Within r2SCAN+rVV10, Ti₅Al₂C₃(0001) on BaMg₂As₂(0001) is found to have a smallest cross-interface atomic separation of 2.72 Å and an interface dipole Δ of 2.03 eV.

I4/mmm In(101) on Fm-3m Xe(111) was studied in r2SCAN+rVV10, where its smallest cross-interface atomic separation equals 4.08 Å and its interface dipole Δ equals 0.229 eV.

TaAs(103) on InF₃(10-14) was studied in r2SCAN+rVV10, where its smallest cross-interface atomic separation equals 1.92 Å and its interface dipole Δ equals -0.856 eV.

Within r2SCAN+rVV10, Pm-3m CuAu3(111) on P63/mmc MoS2(0001) is found to have a smallest cross-interface atomic separation of 2.60 Å and an interface dipole Δ of 0.470 eV.

SrMg(110) on SrF₂(110) was studied in r2SCAN+rVV10, where its smallest cross-interface atomic separation equals 2.56 Å and its interface dipole Δ equals 2.23 eV.

Within r2SCAN+rVV10, YGe(010) on K₂Te(111), lattice match 2 is found to have a smallest cross-interface atomic separation of 3.15 Å and an interface dipole Δ of 2.07 eV.

YCu₅(0001) on CdF₂(111) was studied in r2SCAN+rVV10, where its smallest cross-interface atomic separation equals 2.12 Å and its interface dipole Δ equals -0.411 eV.

Within r2SCAN+rVV10, hexagonal La(0001) on RbO(011) is found to have a smallest cross-interface atomic separation of 2.26 Å and an interface dipole Δ of 3.32 eV.

Fm-3m Pt(110) on Pnma LaGaO3(100), fit 2 was studied in r2SCAN+rVV10, where its smallest cross-interface atomic separation equals 1.98 Å and its interface dipole Δ equals 0.404 eV.

Within r2SCAN+rVV10, Nb₂B₃(010) on RbTmO₂(10-14) is found to have a smallest cross-interface atomic separation of 2.09 Å and an interface dipole Δ of 3.76 eV.

Mo₂B(001) on GaP(110), lattice match 2 was studied in r2SCAN+rVV10, where its smallest cross-interface atomic separation equals 2.36 Å and its interface dipole Δ equals 0.120 eV.

MoB(001) on SrS(100), lattice match 2 was studied in r2SCAN+rVV10, where its smallest cross-interface atomic separation equals 2.92 Å and its interface dipole Δ equals 1.72 eV.